Compound  Space group  Theory  Effective density of states in the valence band at room temperature [cm⁻³]  Valence-band separation Ev1 − Ev2 within the VBM spin channel [eV]  Separation of the valence-band edges of the two spin channels [eV]
Tl2Ce2PaS6  C2/m  r2SCAN+rVV10  3.9e+20  0.22  1.73
Rb6AmO6  R-3  r2SCAN  6.4e+20  0.00  0.95
Pa2NpO7  R-3m  r2SCAN  1.3e+21  0.00  1.33
ZnCr(BO3)2  R-3  r2SCAN+U  4.1e+20  0.08  0.38